GeSe$_{2}$ glass, one NH3 molecule, at the migration bottleneck of one glass model, centred 2.56 Å from the nearest atom before gas insertion, tightest contact 2.45 Å from guest H to host Se | rev-vdW-DF2 on r2SCAN+rVV10 geometries (remark: not checked against measurements; a learned potential made the glass; a lower path may be missing) | barrier to permeation (highest point of the easiest path through the glass, relative to the free gas): 0.17 eV | barrier to diffusion (highest point of the easiest path through the glass, relative to the lowest site): 0.57 eV
TiSi$_{2}$O$_{6}$ glass, one triplet O2 molecule, at one cell's bottleneck, in a ring of 3 Ti, 3 Si and 6 O atoms, centred 2.09 Å from the nearest atom of the undisturbed glass, closest contact O to O 2.54 Å | PBE0-D3(BJ) on r2SCAN+rVV10 geometries (remark: not checked against measurements; a learned potential made the glass; the search can miss sites where the gas takes an electron or reacts) | barrier to permeation (highest point of the easiest path through the glass, relative to the free gas): 0.97 eV | barrier to diffusion (highest point of the easiest path through the glass, relative to the lowest site): 1.22 eV
amorphous GeS2, one N2 molecule, at one cell's bottleneck, centred 2.45 Å from the nearest atom of the undisturbed glass, closest contact N to S 3.10 Å | rev-vdW-DF2 on r2SCAN+rVV10 geometries (remark: not checked against measurements; a learned potential made the glass; the top is approximate, as no saddle converged) | barrier to permeation (highest point of the easiest path through the glass, relative to the free gas): 0.53 eV | barrier to diffusion (highest point of the easiest path through the glass, relative to the lowest site): 0.60 eV
SnO$_{2}$ glass, one Ne atom, at one cell's bottleneck, in a ring of 5 Sn and 5 O atoms, centred 1.67 Å from the nearest atom of the undisturbed glass, closest contact Ne to O 2.22 Å | r2SCAN+rVV10 (remark: not checked against measurements; a learned potential made the glass) | barrier to permeation (highest point of the easiest path through the glass, relative to the free gas): 1.77 eV | barrier to diffusion (highest point of the easiest path through the glass, relative to the lowest site): 1.62 eV | zero-point correction to the barrier to permeation: 0.04 eV
Na$_{2}$Si$_{2}$O$_{5}$ glass, one triplet O2 molecule, at one cell's bottleneck, in a ring of 4 Na, 2 Si and 6 O atoms, centred 1.42 Å from the nearest atom of the undisturbed glass, closest contact O to O 2.56 Å | rev-vdW-DF2 on r2SCAN+rVV10 geometries (remark: not checked against measurements; a learned potential made the glass; bonds of the glass change; the search can miss sites where the gas takes an electron or reacts) | barrier to permeation (highest point of the easiest path through the glass, relative to the free gas): 0.83 eV | barrier to diffusion (highest point of the easiest path through the glass, relative to the lowest site): 1.10 eV